Calculated properties

Al at the Se position (AlSe) in Cs2SeF2Cl4 (I4/mmm) (substitution level 1/4) was studied in PBEsol (remark: doubtful: the moment doesn't fit the electron count, so bands are partly filled on this k-mesh), where its net spin magnetic moment per cell equals 0.590 Bohr magnetons and its maximum local spin moment equals 0.062 Bohr magnetons.
Within r2SCAN, a neutral O vacancy (VO) (next to 1 Ti) in BaTiO3 (Pm) (simulation box of 30 atoms) is found to have a net spin magnetic moment per cell of 1.951 Bohr magnetons and a maximum local spin moment of 0.227 Bohr magnetons.
Ga at the Zn position (GaZn) (site 2 of 3) in Mg3Cd2Zn3Se8 (Pm) (substitution level 1/6) was studied in PBEsol (remark: doubtful: the moment doesn't fit the electron count, so bands are partly filled on this k-mesh), where its net spin magnetic moment per cell equals 0.659 Bohr magnetons and its maximum local spin moment equals 0.149 Bohr magnetons.
Ge at the Ga position (GeGa) in GaS (R-3m) (substitution level 1/14) was studied in rVV10, where its net spin magnetic moment per cell equals 0.923 Bohr magnetons and its maximum local spin moment equals 0.120 Bohr magnetons.
Ga at the Cd position (GaCd) (site 3 of 4) in Cd4Zn2SeTe5 (P1) (substitution level 1/8) was studied in LDA (remark: doubtful: the moment doesn't fit the electron count, so bands are partly filled on this k-mesh), where its net spin magnetic moment per cell equals 0.555 Bohr magnetons and its maximum local spin moment equals 0.155 Bohr magnetons.
Within r2SCAN+D3(BJ)-ATM, P at the S position (PS) (site 3 of 3) in Y3CuGeS7 (P6_3) (substitution level 1/14) is found to have a net spin magnetic moment per cell of 1 Bohr magnetons and a maximum local spin moment of 0.271 Bohr magnetons.
S at the I position (SI) (site 1 of 2) in CuFeBr2I2 (P1) (substitution level 1/8) was studied in PBEsol, where its net spin magnetic moment per cell equals 1 Bohr magnetons and its maximum local spin moment equals 3.467 Bohr magnetons.
A neutral As vacancy (VAs) in In3GaP3As (P3m1) (simulation box of 32 atoms) was studied in WC (remark: doubtful), where its net spin magnetic moment per cell equals 0.333 Bohr magnetons and its maximum local spin moment equals 0.067 Bohr magnetons.
Neutral F in an interstitial position (F_i) in MnTe2S6 (C2/m) (simulation box of 27 atoms) was studied in rVV10, where its net spin magnetic moment per cell equals 10 Bohr magnetons and its maximum local spin moment equals 3.391 Bohr magnetons.
A neutral Al vacancy (VAl) in B3 AlAs (simulation box of 54 atoms) was studied in r2SCAN (remark: doubtful: the moment doesn't fit the electron count, so bands are partly filled on this k-mesh), where its net spin magnetic moment per cell equals 1.249 Bohr magnetons and its maximum local spin moment equals 0.133 Bohr magnetons.
Cu substituting for Ca in CaTeO4 (Pbcn) (1 in 8) was studied in PBEsol, where its net spin magnetic moment per cell equals 1 Bohr magnetons and its maximum local spin moment equals 0.609 Bohr magnetons.
A neutral native N interstitial (N_i) in ScIn6GaN8 (C2/m) (simulation box of 32 atoms) was studied in r2SCAN+D3(BJ)-ATM, where its net spin magnetic moment per cell equals 1 Bohr magnetons and its maximum local spin moment equals 0.220 Bohr magnetons.